r2SCAN meta-GGA run on Sn5C3Ge2 (space group I-4m2) finished: ΔH_f = 0.6 eV/atom
DFT (PBEsol) run on Au2CdSnS3Se (space group Cm) finished: volume = 24 Å3/atom
DFT (PBEsol) run on Ti3Zn2Ga (space group P4/mmm), ε_biax = -0.75% in the (001) plane (remark: without LO-TO splitting) finished: highest phonon wavenumber at q = 0 (without LO–TO splitting) = 267 cm⁻¹
DFT-LDA run on SnSeTe (space group P-3m1), ε_biax = -1.5% in the (0001) plane (remark: doubtful: it relaxed to a cell whose proportions differ from the given one's by over 8%) finished: wavenumber of the lowest-lying optical phonon at the Brillouin zone centre (negative if imaginary) = 25.61 cm⁻¹
DFT-LDA run on Na8SeO3 (space group Pm-3m) (remark: doubtful) finished: m_h* (harmonic average over directions) = 1.723 m₀
DFT (PBEsol) run on In5N2AsSb2 (space group R3m) finished: lattice parameter a = 4.048 Å, lattice constant c = 52.25 Å, ρ_calc = 6.183 g/cc, mean nearest-neighbour distance = 2.414 Å
PET-OMAD-S (machine-learned potential) run on CaS3 (space group Aea2) finished: volume = 21 Å3/atom
vdW-DF run on Se (space group C2/m) finished: wavenumber of the lowest-lying optical phonon at the Brillouin zone centre (negative if imaginary) = -40.77 cm⁻¹
DFT (PBEsol) run on BaYCa2Pt (space group P4/mmm) (remark: without LO-TO splitting) finished: highest phonon wavenumber at q = 0 (without LO–TO splitting) = 208 cm⁻¹
r2SCAN meta-GGA run on GaAl4PAs4 (space group Imm2), at 6 GPa finished: calculated bandgap = 1.7 eV
rVV10 run on InGeS3 (space group C2/m), -2% biaxial strain in the (001) plane finished: strain-induced change in total energy = 3.285 meV atom⁻¹, mean in-plane stress σ_∥ (positive = tensile) = -1.135 GPa
DFT-LDA run on TiMoN2 (space group I41/amd) finished: near-Fermi-level density of states (DOS, window half-width ≈ 0.2 eV) = 0.609 states/eV per atom
PET-MAD-S 1.6 (machine-learned potential) run on Hf2Ir (space group I4/mmm) finished: elastic tensor component C44 = 85.12 GPa, Poisson's ratio (Hill) = 0.342, longitudinal sound speed in the polycrystalline material = 3.567 km/s, polycrystalline shear wave velocity = 1.747 km/s, θ_D^el = 220.1 K
MACE-MPA-0 (machine-learned potential) run on FeGe2 (space group I4/mcm), at 3 GPa (remark: without LO-TO splitting) finished: highest phonon wavenumber at q = 0 (without LO–TO splitting) = 265 cm⁻¹
HLE17 run on SnGe8Pb3 (space group Pmm2), pressure: 1.5 GPa finished: near-Fermi-level density of states (DOS, window half-width ≈ 0.4 eV) = 0.137 states/eV per atom
DFT (PBEsol) run on Ti3Ru (space group Cmcm) finished: wavenumber of the lowest-lying optical phonon at the Brillouin zone centre (negative if imaginary) = 124.8 cm⁻¹, total EPC strength λ = 0.551, electron mean free path at 300 K = 3.405 nm
MACE-MPA-0 (machine-learned potential) run on Ca2CuNiIn4 (space group Amm2) finished: wavenumber of the lowest-lying optical phonon at the Brillouin zone centre (negative if imaginary) = 63.77 cm⁻¹
MN12-SX run on Ca3In2O6 (space group I4/mmm), pressure: 6 GPa (remark: doubtful: the run may have ended in a false, metastable or unconverged electronic or spin state) finished: calculated bandgap = 1.7 eV
MACE-MPA-0 (machine-learned potential) run on In2Al3As4Sb (space group Cm) (remark: without LO-TO splitting) finished: highest phonon wavenumber at q = 0 (without LO–TO splitting) = 331 cm⁻¹
r2SCAN meta-GGA run on BaBrI (space group P4/nmm) finished: volume = 39 Å3/atom
r2SCAN meta-GGA run on WRu2Ge (space group P4/mmm) finished: ρ_calc = 13.55 g/cc, mean nearest-neighbour distance = 2.600 Å, lattice parameter a = 2.897 Å, lattice constant c = 6.699 Å, average of the 8 shortest interatomic distances from the Ge site = 2.551 Å
PET-OMat-S (machine-learned potential) run on HfZrAu8 (space group P4/m) (remark: without LO-TO splitting) finished: highest phonon wavenumber at q = 0 (without LO–TO splitting) = 165 cm⁻¹
PET-MAD-S 1.6 (machine-learned potential) run on Rb2Cs2Zn4AsP3 (space group Cm) finished: Hill shear modulus = 26.93 GPa, E_VRH = 65.11 GPa, ω_max(Γ) of the simulation cell = 328.4 cm⁻¹, enthalpy of mixing ΔH_mix from the P-3m1 end members RbCsZn2P2 and RbCsZn2As2 = 3.420 meV atom⁻¹, Poisson's ratio (Hill) = 0.209, longitudinal sound speed in the polycrystalline material = 4.103 km/s
TASK run on ordered GaP0.8Sb0.2 (space group I-4m2) finished: calculated bandgap = 1.5 eV